At the PBEsol on HSE06 geometries level, C on N's site next to C on N's site in wurtzite AlN in P63mc (charge -1, spin 1/2, about Cs symmetry, nucleus: Al with 3 N at 1.90 to 1.91 Å and 1 C at 1.91 Å, 3.63 Å from the atom with the most spin, mean of 2 alike) (remark: the isotropic part lacks core polarization) shows a ²⁷Al Fermi contact coupling A_iso of -13.8 MHz and a ²⁷Al dipolar hyperfine coupling b (A∥ = a_iso + 2b) of 0.59 MHz.

According to r2SCAN on HSE06 geometries, iridium at an interstitial site in alpha-aluminium oxide (charge +2, spin 1/2, about Ci symmetry, nucleus: Al with 6 O at 1.82 to 2.08 Å, 2.87 Å from the atom with the most spin, mean of 2 alike) (remark: the isotropic part lacks core polarization) has a ²⁷Al Fermi contact coupling A_iso of -2.93 MHz and a ²⁷Al dipolar hyperfine coupling b (A∥ = a_iso + 2b) of 0.57 MHz.